DFT results

HSE06 run on orthorhombic Bi1 Cs1 O7 Ta2 (Amm2, no. 38) finished: calculated band gap = 4.56 eV
r2SCAN run on CaZnPb (P63mc) finished: magnetic moment = 0.00 μB per atom
r2SCAN+U run on MnAl2O4 spinel finished: density = 4.15 g/cm³; vs experiment: density 4.04 g/cm³ (spinel, X-ray density)
r2SCAN run on monoclinic Ca1 O6 Pb2 W1 (Pc, no. 7) finished: density = 8.27 g/cm³, energy above competing phases = 31 meV/atom, cohesive energy = 5.47 eV/atom
HSE06 run on Lu4In2O9 (C2/m) finished: calculated band gap = 4.28 eV
r2SCAN run on orthorhombic Cu2 Y1 (Fmmm, no. 69), no spin finished: formation energy = -0.24 eV per atom
r2SCAN run on monoclinic N1 Ti4 (C2/m, no. 12) finished: formation energy = -0.86 eV per atom
HSEsol run on cubic Cl6 Fr2 Na1 Sb1 (Fm-3m, no. 225) finished: formation energy = -1.64 eV per atom
r2SCAN run on trigonal As1 S1 Se1 (P3_121, no. 152) finished: cohesive energy = 2.86 eV/atom
r2SCAN run on rhombohedral Br1 Li3 S3 Te1 (R3m, no. 160) finished: magnetic moment = 0.00 μB per atom
r2SCAN run on tetragonal Cu1 Na2 Se4 Ta1 (P-42m, no. 111) finished: magnetic moment = 0.00 μB per atom
r2SCAN run on rhombohedral C1 N1 Ta2 (R3m, no. 160) finished: formation energy = -0.90 eV per atom
r2SCAN run on Na4Hg3F13 (P-1) finished: formation energy = -1.95 eV per atom
a fit to the RPA's screening (on r2SCAN's bands) run on tetragonal Mg2 S4 Sn1 (I-42m, no. 121) finished: inverse range of the screening = 1.18 Å⁻¹
r2SCAN run on tetragonal Fe2 Sc1 (I4/mmm, no. 139) finished: density = 5.56 g/cm³, energy above competing phases = 182 meV/atom, cohesive energy = 4.44 eV/atom, states at Fermi level = 0.60 per eV per atom
HSE06 run on tetragonal F4 Pb1 (I4/mmm, no. 139) finished: calculated least direct gap = 4.68 eV, density = 5.92 g/cm³, energy above competing phases = -154 meV/atom; vs experiment: density 6.7 g/cm³ (tetragonal, 298 K)
r2SCAN run on NaRuO3 (R-3c) finished: density = 5.31 g/cm³, energy above competing phases = 40 meV/atom, cohesive energy = 4.55 eV/atom
r2SCAN+rVV10 run on tetragonal F3 O1 Ta1 (I4/m, no. 87) finished: density = 6.34 g/cm³, energy above competing phases = 44 meV/atom, cohesive energy = 6.17 eV/atom
PBE run on hexagonal I2 Li4 O1 (P-6, no. 174) finished: volume = 21.7 Å³ per atom
r2SCAN run on ThCr2B6 (Immm) finished: calculated band gap = 0.00 eV
r2SCAN run on cubic Ga1 Mg1 Pd2 (Fm-3m, no. 225) finished: volume = 14.9 Å³ per atom
r2SCAN run on orthorhombic Cd1 Eu2 Pd2 (Immm, no. 71) finished: bulk modulus = 63 GPa
r2SCAN run on orthorhombic Cu1 K2 O3 (Cmc2_1, no. 36) finished: formation energy = -0.93 eV per atom
r2SCAN run on tetragonal ordered Ta0.5Nb0.5Ni2 (P4/mmm, no. 123) finished: magnetic moment = 0.00 μB per atom